Simulation summary

When SrZn5 in Pnma (r2SCAN structure, axes b < c < a) is calculated with r²SCAN, the ⟨vF⟩ is 5.73 ×10⁵ m/s. When L12 Ga3Lu (r2SCAN-relaxed structure) is calculated with HSE06, the ⟨vF⟩ is 11.2 ×10⁵ m/s. When CaBe2Ge2-type Pd2SrSb2 (r2SCAN-relaxed structure) is calculated with r²SCAN, the ⟨vF⟩ is 6.23 ×10⁵ m/s. We ran r2SCAN with spin–orbit coupling on Ca3Tl5 in Cmcm (r2SCAN structure, axes b < a < c) and found that its ⟨vF⟩ is 4.25 ×10⁵ m/s. We ran LAK on Ga2Ta3 in P4/mbm (r2SCAN-relaxed structure) and found that its ⟨vF⟩ is 6.04 ×10⁵ m/s. When GaRhLi2 in F-43m (r2SCAN-relaxed structure) is calculated with HSE06, the ⟨vF⟩ is 9.94 ×10⁵ m/s. We ran HSE06 on Ir2Y5 in C2/c (crystal structure from r²SCAN, cell edges b, c, a in order of increasing length) and found that its ⟨vF⟩ is 2.47 ×10⁵ m/s. When Ni12BaB6 in R-3m (r2SCAN-relaxed structure) is calculated with r²SCAN, the ⟨vF⟩ is 2.85 ×10⁵ m/s. We ran LAK on Li4Ba3Bi4 in Immm (r2SCAN structure, axes a < b < c) (remark: without dispersion, so weakly bound layers or chains may lie too far apart) and found that its ⟨vF⟩ is 4.19 ×10⁵ m/s. When Zn3Au6Sr2 in R-3c (r2SCAN-relaxed structure) is calculated with LAK, the ⟨vF⟩ is 7.15 ×10⁵ m/s. We ran LAK on Ir2LaB2C in I4/mmm (r2SCAN-relaxed structure) and found that its ⟨vF⟩ is 5.99 ×10⁵ m/s. We ran PBEsol on Cu4RbS3 in P4/mmm (r2SCAN-relaxed structure) and found that its ⟨vF⟩ is 2.80 ×10⁵ m/s.